Formula, Space group, Case, Theory, Remark, Result
La2TiGaO6, P4/mmm, -, PBEsol, -, lattice constant a 3.884 Å; lattice constant c 7.814 Å; density 6.922 g/cm³; mean distance to the nearest neighbour 2.097 Å
ordered In0.75Ga0.25P, I422, -, PBEsol, -, energy of formation 0.25 eV per atom
VWCN, R3m, +1% [0001] uniaxial strain, LAK, -, density of states within about 0.2 eV of the Fermi level 0.407 states/eV per atom; mean Fermi velocity 4.791 10⁵ m/s
Ge2Sc2Te5, P-3m1, "14% unlike-species pairs, P-3m1 ordering", vdW-DF-cx, -, density of states within about 0.4 eV of the Fermi level 0.218 states/eV per atom; energy relative to the P-3m1 order with 29% unlike pairs -7.969 meV/atom
MnVAs2Br2, Pm, -, PBEsol, -, net moment 0.66 μB per atom
AgGaSeTe, Cc, "biaxial ε_∥ = -1.2%, (001) plane", PBEsol, -, lattice constant a 8.513 Å; lattice constant b 8.514 Å; lattice constant c 7.197 Å; density 5.962 g/cm³; mean distance to the nearest neighbour 2.522 Å; shortest distance from Se to its first shell of neighbours 2.438 Å
rock salt InSe, Fm-3m, -, r²SCAN+D3(BJ), doubtful: it includes the strain energy of another functional's geometry, energy relative to the P63/mmc structure 101.7 meV/atom
Sr5NiV4O14, P1, -, PBE+U, -, net moment 0.25 μB per atom